Simulation summary

Ag₅Al₂Y (I4/mmm) / PET-OMat-S (machine-learned potential) / elastic stiffness constant C11: 97.66 GPa / elastic stiffness constant C12: 54.97 GPa / elastic stiffness constant C13: 77.10 GPa / elastic stiffness constant C33: 101.7 GPa / elastic stiffness constant C44: -23.55 GPa
CoNiMn2 (P-6m2) / DFT (r2SCAN) / elastic stiffness constant C11: 461.1 GPa / elastic stiffness constant C12: 252.7 GPa / elastic stiffness constant C13: 157.7 GPa / elastic stiffness constant C33: 548.6 GPa / νH: 0.308 / isotropic aggregate VP: 7.051 km s⁻¹
C₁₁SiSn₂ (R3m) / PET-MAD-S 1.6 (machine-learned potential) / elastic stiffness constant C11: 621.4 GPa / elastic stiffness constant C12: 141.5 GPa / elastic stiffness constant C13: 17.26 GPa / elastic stiffness constant C33: 58.13 GPa / elastic stiffness constant C44: -23.23 GPa
Ca₂Sb₂Sr₂Te (I4/mmm) / MACE-MPA-0 (machine-learned potential) / elastic stiffness constant C11: 62.52 GPa / elastic stiffness constant C12: 3.27 GPa / elastic stiffness constant C13: 9.45 GPa / elastic stiffness constant C33: 74.43 GPa / elastic stiffness constant C44: -5.77 GPa
Ag2BiGaS4 (I-42m) / DFT (PBEsol) (remark: doubtful: the cell is unstable against strain in DFT) / elastic stiffness constant C11: 75.08 GPa / elastic stiffness constant C12: 68.90 GPa / elastic stiffness constant C13: 54.58 GPa / elastic stiffness constant C33: 64.91 GPa / elastic stiffness constant C44: 11.49 GPa
Ni₄Ti₃V (P4/mmm) / MACE-MPA-0 (machine-learned potential) / elastic stiffness constant C11: 149.1 GPa / elastic stiffness constant C12: 170.8 GPa / elastic stiffness constant C13: 131.5 GPa / elastic stiffness constant C33: 157.4 GPa / elastic stiffness constant C44: 51.48 GPa
CuNaPS₄ (I4̄) / PET-OMat-S (machine-learned potential) / elastic stiffness constant C11: 53.21 GPa / elastic stiffness constant C12: 25.70 GPa / elastic stiffness constant C13: 23.38 GPa / elastic stiffness constant C33: 20.66 GPa / elastic stiffness constant C44: 4.13 GPa
IrRu₇ (P4/mmm) / SevenNet-0 (machine-learned potential) (remark: doubtful: it relaxed to a cell whose proportions differ from the given one's by over 8%) / elastic stiffness constant C11: 367.4 GPa / elastic stiffness constant C12: 269.7 GPa / elastic stiffness constant C13: 325.8 GPa / elastic stiffness constant C33: 407.2 GPa / elastic stiffness constant C44: 60.32 GPa
Se₃Sn₂Zn (I4/mmm) / PET-OMat-S (machine-learned potential) / elastic stiffness constant C11: 61.47 GPa / elastic stiffness constant C12: 31.38 GPa / elastic stiffness constant C13: 6.94 GPa / elastic stiffness constant C33: 55.05 GPa / elastic stiffness constant C44: -4.79 GPa
BaCoHO₂ (P4/mmm) / DFT (r2SCAN) (remark: doubtful) / elastic stiffness constant C11: 142.1 GPa / elastic stiffness constant C12: 188.1 GPa / elastic stiffness constant C13: 85.70 GPa / elastic stiffness constant C33: 153.0 GPa / elastic stiffness constant C44: 89.35 GPa
CoIr3Ge2 (P-6m2) / PET-OMat-S (machine-learned potential) / elastic stiffness constant C11: 295.5 GPa / elastic stiffness constant C12: 295.6 GPa / elastic stiffness constant C13: 149.5 GPa / elastic stiffness constant C33: 343.9 GPa / elastic stiffness constant C44: 49.32 GPa
GaNaO₄Pb₂ (I4̄2m) / DFT (PBEsol) (remark: doubtful: the cell is unstable against strain in DFT) / elastic stiffness constant C11: 83.00 GPa / elastic stiffness constant C12: 63.04 GPa / elastic stiffness constant C13: 57.99 GPa / elastic stiffness constant C33: 54.70 GPa / elastic stiffness constant C44: -44.84 GPa
Cl₆SiSr (Fm3̄m) / PET-MAD-S 1.6 (machine-learned potential) / elastic stiffness constant C11: 69.09 GPa / elastic stiffness constant C12: 6.31 GPa / elastic stiffness constant C44: 0.18 GPa
CrGa₂Ti₂ (P4/mbm) / PET-OMat-S (machine-learned potential) / elastic stiffness constant C11: 141.6 GPa / elastic stiffness constant C12: 141.6 GPa / elastic stiffness constant C13: 88.54 GPa / elastic stiffness constant C33: 181.9 GPa / elastic stiffness constant C44: 110.1 GPa
ordered Ta₃Ga₀.₅Al₀.₅ (P6̄m2) / MACE-MPA-0 (machine-learned potential) / elastic stiffness constant C11: -139.5 GPa / elastic stiffness constant C12: 581.8 GPa / elastic stiffness constant C13: 128.5 GPa / elastic stiffness constant C33: 307.4 GPa / elastic stiffness constant C44: 22.00 GPa
Pt (Fm-3m) / GFN1-xTB (tight binding) / elastic stiffness constant C11: 197.9 GPa / elastic stiffness constant C12: 190.9 GPa / elastic stiffness constant C44: -22.99 GPa [observed: C11 346.7 GPa (cubic, single crystal), C12 251 GPa (cubic, single crystal, 298 K), C44 76 GPa (fcc)]